First-principles data

Task: estimate the harmonic transition-state theory on RPBE//rev-vdW-DF2 result for SiH2I2* → SiH2I* + I* on Si-terminated NiSi2(111) with 6.1 I nm⁻² preadsorbed (1.15 nm² cell) (remark: the reactant is unbound in this method, so this means little).
Answer: log10 of the forward rate constant in s⁻¹ (200 °C) -3.2, log10 of the forward rate constant in s⁻¹ (300 °C) -0.5 and log10 of the forward rate constant in s⁻¹ (400 °C) 1.4

Q: What does harmonic transition-state theory on r2SCAN+rVV10//rev-vdW-DF2 give for the reaction AlH(N(CH3)2)* → AlH* + N(CH3)2* on Al/Cu-terminated θ-CuAl2(101) (remark: the same calculation in rev-vdW-DF2 missed its lab check on barriers)?
A: The log10 of the forward rate constant in s⁻¹ (200 °C) is 3.7, the log10 of the forward rate constant in s⁻¹ (300 °C) is 5.4, the log10 of the forward rate constant in s⁻¹ (400 °C) is 6.5 and the log10 of the backward rate constant in s⁻¹ (300 °C, per site at unit coverages) is 5.8.